Calculations on neutral Al on the Au site (4-fold site) in LaAu₄ZnAl₂ in #166 (32 atoms/cell) with DFT (PBEsol) yield a density of states within about 0.4 eV of the Fermi level of 0.395 states/eV per atom.

Calculations on a neutral Sn monovacancy (next to 4 Ge) in SnGe₄Si in #6 (24 atoms/cell) with DFT (r2SCAN) yield a density of states within about 0.4 eV of the Fermi level of 0.156 states/eV per atom.

Calculations on a (001) slab of TlMnCl₃ in #62 (7.2 Å slab) with r2SCAN+rVV10 yield a theoretical band gap of 2.9 eV.

With DFT (PBEsol), we obtain for Cr2As in P4/nmm (remark: doubtful) a density of states within about 0.2 eV of the Fermi level of 0.697 states/eV per atom, a spin polarisation near the Fermi level of -38.79 % and a largest spin moment on one atom of 1.357 μB. In the lab, Cr2As (P4/nmm) shows an ordered moment of 0.4 μB (Cu2Sb type, for Cr, M(I) site).